clean Mo(110), band of the antisymmetric deformation of CH3 bonded to Mo and Si (the higher in wavenumber of 2 such; 2 modes per cell) at the reacting site after the step SiHMe3 → SiMe3* + H*, cell area 1.1 nm² | DFT-PBEsol (remark: not checked against measurements; the product may have lower forms) | IR band intensity per simulation cell (electric field along the surface normal): 0.2 km/mol
a-In–Ga–Zn–O with cation ratio In:Ga:Zn = 1:1:2, O atom (neighbours Ga at 1.83 Å (which has 4 O), Zn at 1.89 Å (3 O), In at 2.11 Å (5 O); 3.67 Å from the defect) at an O vacancy (charge +2; the missing O was bonded to 1 In and 2 Zn; nearest metals Zn at 2.0 Å, Zn at 2.4 Å, In at 2.7 Å, Ga at 3.1 Å and Ga at 3.5 Å) | LAK ΔSCF on r2SCAN geometries (remark: not checked against measurements; a learned potential made the glass; without the cell's charged background, about 0.2 eV higher per unit of positive charge) | O 1s XPS binding energy shift vs. the mean over O atoms in the defect-free film: 0.41 eV
Al(CH$_3$)ClF* → Al(CH$_3$)F* + Cl* on D0₂₃-ZrAl$_3$(110), Al-terminated | RPBE//rev-vdW-DF2 | energy barrier for the surface reaction from the adsorbed initial state: 0.13 eV | transition-state energy relative to the gas-phase reactant: -1.14 eV
the reaction Ni(tmeda)Cl* → NiCl* + tmeda* on Al-terminated Ni2Al3(10-11), tmeda: tetramethylethylenediamine | harmonic transition-state theory on rev-vdW-DF2 (remark: this method missed its lab check on barriers; the saddle is mainly another motion than the bond's breaking) | log10 k$_{fwd}$ (s⁻¹) at 200 °C: 6.9 | log10 k$_{fwd}$ (s⁻¹) at 300 °C: 8.0 | log10 k$_{fwd}$ (s⁻¹) at 400 °C: 8.8 | log10(k$_{rev}$/s⁻¹) at 300 °C, per site at unit coverages: 9.6
ordered GeSe$_{0.75}$S$_{0.25}$ in P$\bar{1}$, oxygen interstitial, ordered structure, atoms exchanged with the bulk elements | hybrid DFT (HSE06) (remark: a lower state may be missing; not checked against measurements) | formation energy for E$_F$ in the middle of the band gap: -1.25 eV | favoured charge state with the Fermi energy at the middle of the band gap: 0.00 e | E$_f$(q = 0, E$_F$ = E$_{VBM}$): -1.25 eV | E$_f$(q = -2, E$_F$ = E$_{VBM}$): 0.85 eV
cobalt disilicide (CoSi$_2$) in Fm$\bar{3}$m, osmium substituting for cobalt | PBEsol on r2SCAN geometries (remark: not checked against measurements) | Os impurity formation energy, referenced to bulk Os and bulk Co: 1.57 eV
OH-covered m-ZrO$_2$(001) with 7.5 nm⁻² bridge-bonded OH, after one-for-one F-for-OH exchange of 3.7 OH nm⁻², reaction OH(surface) + HF(g) → F(surface) + H2O(g), 1.07 nm² surface cell | r2SCAN+rVV10 (remark: not checked against measurements) | coverage-averaged reaction energy, 0 → this coverage: -0.48 eV | mean ΔE$_{rxn}$ from 1.9 nm⁻² up to this coverage: -0.47 eV
amorphous SiO2 with 4.1 OH per nm², band of the C-C stretch of CH2 bonded to C and N (mixed with the Si-O stretch of OH bonded to Si; one mode per cell) at the reacting site after the step O-H* + SiMe3(NC4H8) → O-SiMe2(NC4H8)* + CH4, 1.5 nm² cell | rev-vdW-DF2 (remark: one small patch, and a learned potential made the glass; the product may have lower forms) | bond length averaged over the stretching bonds: 1.528 Å
Ti5Si3 in P63/mcm, Hf migration by the vacancy mechanism, on Ti's site, paired with a vacancy of Ti | DFT (r2SCAN) (remark: not checked against measurements; a structure wasn't relaxed in its final electronic state; activation energies built on it missed their lab check) | E$_m$ along [001]: 2.93 eV | upper bound on the barrier to 3D long-range migration, E$_m$: 3.81 eV | peak energy of the highest impurity–vacancy exchange step, measured from the most strongly bound impurity–vacancy pair: 2.93 eV
reaction CoCp2* → Co(cyclo[CCHCHCHCH])(Cp)* + H* on Co/Si-terminated CoSi(100) precovered with 5.1 CH3 per nm², surface cell area 1.56 nm² | optB88-vdW//rev-vdW-DF2 (remark: the same calculation in rev-vdW-DF2 missed its lab check on clean surfaces' barriers) | energy barrier for the surface reaction from the adsorbed initial state: 0.15 eV | transition-state energy relative to that on the clean surface, both referenced to the gas phase: 0.29 eV
AlH2Cl adsorbed on Al/Ru-terminated RuAl(110) | detailed balance with unit sticking on optB88-vdW//rev-vdW-DF2 (remark: the same calculation in rev-vdW-DF2 missed its lab check on binding energies) | common logarithm of the desorption rate coefficient k$_{des}$ in s⁻¹ at 200 °C: -22.0 | common logarithm of the desorption rate coefficient k$_{des}$ in s⁻¹ at 300 °C: -15.4 | common logarithm of the desorption rate coefficient k$_{des}$ in s⁻¹ at 400 °C: -10.8
HfSiO4 in I41/amd, Be on Hf's site, with the pure elements as reservoirs | rev-vdW-DF2 with HSE06 band edges (remark: not checked against measurements) | formation energy for E$_F$ in the middle of the band gap: 6.28 eV | favoured charge state with the Fermi energy at the middle of the band gap: -2 e
amorphous HfO2, one triplet O2 molecule, at one cell's lowest site, centred 1.98 Å from the nearest atom of the undisturbed glass, closest contact O to O 2.16 Å | r2SCAN on r2SCAN+rVV10 geometries (remark: not checked against measurements; a learned potential made the glass; the search can miss sites where the gas takes an electron or reacts; the gas is partly an ion, which semilocal DFT favours; some of the gas's spin passes to the glass) | E(host + dissolved gas) − E(host) − E(free gas): 1.56 eV
monoclinic (P21/c) Hf0.5Zr0.5O2 with C on 3.12% of the anion sites and compensating vacancies on 3.12% of the O sites, stress-free, one quasi-random Hf16Zr16C2O60 cell | hybrid DFT (HSE06) (remark: not checked against measurements) | ⟨ε$_∞$⟩: 4.59
a-In–Ga–Zn–O with cation ratio In:Ga:Zn = 5:1:6, O atom (of a hydroxyl; neighbours Zn at 1.96 Å (which has 4 O), Zn at 1.99 Å (4 O), In at 2.18 Å (4 O); H at 1.008 Å; 1.01 Å from the defect) at interstitial H (charge +1; as a hydroxyl; nearest metals Zn at 2.4 Å, Zn at 2.4 Å, In at 2.6 Å, Ga at 2.7 Å and In at 2.9 Å), broadened by 1 eV, energy scale aligned to the experimental peak of ZnO | r2SCAN with half a core hole (remark: not checked against measurements; a learned potential made the glass) | O K-edge absorption cross section at the 1st of 2 peaks: 1.11 Mb | oxygen K-edge photoabsorption cross section at peak 2 of 2: 1.41 Mb
Sb_Si at the coincidence-site-lattice interface between Si-terminated NiSi$_2$(111) and Ti-terminated TiN(111), A = 0.88 nm² per solute, coincidence lattice of 7:12 surface meshes, azimuthal rotation 10.9°, TiN strained by -2.8% and -2.8% | DFT (r2SCAN) (remark: not checked against measurements; an idealized interface, with no sites tried inside the TiN) | segregation energy at the most stable site, relative to a substitutional site in bulk NiSi$_2$ (negative = favorable segregation): -1.01 eV
aluminum nitride (AlN), lithium substituting for aluminum adjacent to calcium substituting for aluminum, charge 0, spin 1/2, about C1 symmetry, nucleus: Al with 4 N at 1.84 to 1.99 Å, 1.99 Å from the atom with the most spin | r2SCAN on HSE06 geometries | ²⁷Al nuclear quadrupole coupling constant (NQCC): 9.27 MHz | net unpaired spin inside the atomic Voronoi polyhedron: 0.005 electrons
zinc-blende GaP in F-43m, Te on P's site next to a vacancy of Ga, charge -2 | DFT (r2SCAN) | average net Bader charge of 3 phosphorus atoms at a distance of 2.7 Å from the defect centre: -0.70 e | average net Bader charge of 3 gallium atoms at a distance of 3.2 Å from the defect centre: 0.73 e | average net Bader charge of 6 gallium atoms at a distance of 3.9 Å from the defect centre: 0.77 e | average net Bader charge of 3 gallium atoms at a distance of 4.6 Å from the defect centre: 0.78 e
amorphous In-Ga-O with In:Ga = 1:5, O atom (bonded to 1 In and 2 Ga; 2.82 Å from the defect) at an O vacancy (charge 0; the missing O was bonded to 1 In and 2 Ga; nearest metals In at 1.4 Å, Ga at 1.5 Å, Ga at 2.5 Å, In at 3.4 Å and Ga at 3.6 Å) | DFT (r2SCAN) (remark: not checked against measurements; a learned potential made the glass; with the core hole its sign may differ) | O 1s binding energy shift in the initial-state approximation, relative to the O mean in the pristine film: -0.05 eV | O 1s binding energy shift in the initial-state approximation, relative to the same atom without the defect: 0.13 eV
gaseous Cr(CO)4(NCMe), name: (acetonitrile)tetracarbonylchromium | ωB97M-V//ωB97X-D3(BJ) (remark: a ground state's spin is unsure) | cation relaxation energy (E$_{relaxed}$ − E$_{neutral}$ geometry): -0.56 eV
aqueous SiH(OH)$_2$-H + OH⁻ reaction (Si-H bond broken), associative pathway, 3 additional explicit waters, etchant concentration 1 mol/L | ωB97M-V/C-PCM//B3LYP-D4 (remark: this method missed its lab check) | G(reactant complex) − G(separated reactants) at 25 °C: -11.0 kJ/mol | relative Gibbs energy of TS1 (Si-O formation, 25 °C, separated reactants taken as zero): 31.7 kJ/mol | relative Gibbs energy of intermediate 1 (adduct, 25 °C, separated reactants = 0): -4.9 kJ/mol | Gibbs free energy of TS2 (Si–H bond cleavage) relative to the separated reactants at 25 °C: 33.1 kJ/mol | Gibbs energy of the 2nd intermediate with respect to the infinitely separated reactants at 25 °C (bond ruptured, new group attached to the centre): -10.4 kJ/mol | Gibbs energy ΔG of transition state 3 (hydrogen transfer step) with respect to infinitely separated reactants at 25 °C: 0.1 kJ/mol
a free-standing (100) film of 8 cation layers cut from tetragonal (P42/nmc) Hf0.5Zr0.5O2, indexed on a 3.6 × 3.6 × 5.2 Å cell, Hf and Zr in alternate planes, with 3 HCl taken up on each face per 37 Å² cell | r2SCAN+rVV10 (remark: not checked against measurements) | ⟨q$_{Bader}$⟩ of cations in cation layer 1 (surface layer = 1, average of both faces): 2.59 e | ⟨q$_{Bader}$⟩ of cations in cation layer 2 (surface layer = 1, average of both faces): 2.66 e | ⟨q$_{Bader}$⟩ of cations in cation layer 3 (surface layer = 1, average of both faces): 2.68 e | ⟨q$_{Bader}$⟩ of cations in cation layer 4 (surface layer = 1, average of both faces): 2.68 e
the gas-phase oxidative addition Ir(Me-amd)(CO) + SiH2Cl2 → IrH(Me-amd)(SiHCl2)(CO), Me-amd: N,N'-dimethylacetamidinate | ωB97X-D3(BJ) | Ir Hirshfeld charge (product): 0.13 e
gas-phase abstraction Cu(P(CH3)3)(acac) + O → Cu(P(CH2)(CH3)2)(acac) + OH, acac: acetylacetonate | transition-state theory with Eckart tunneling on ωB97M-V//ωB97X-D3(BJ) (remark: not checked against measurements; in ωB97M-V at 300 °C it's limited by collisions, so only an upper bound; overstated, as the saddle lies below the reactants; the pair may be trapped as a complex) | log₁₀ reaction probability per collision (100 °C, high-pressure limit): 0.0 | log₁₀ reaction probability per collision (200 °C, high-pressure limit): 0.0 | log₁₀ reaction probability per collision (300 °C, high-pressure limit): 0.0 | log₁₀ reaction probability per collision (400 °C, high-pressure limit): 0.0